First-principles data

| Crystal | System | Functional | Remark | ω_harm (intensity-weighted mean) [cm⁻¹] |
|---|---|---|---|---|
| H–Ge(100)(2×1) with one Ge–H bond per dimer atom | band of the rock of CH3 bonded to C (mixed with the skeletal bend at N bonded to two C and Hf; skeletal bend at Hf bonded to Ge and three N; the 4th highest in wavenumber of 4 such; 2 modes per cell) at the reacting site after the step Ge-H* + Hf(NEtMe)4 → Ge-Hf(NEtMe)3* + HNEtMe, computational cell 1.3 nm² in area | GGA-PBEsol | the product may have lower forms | 432 |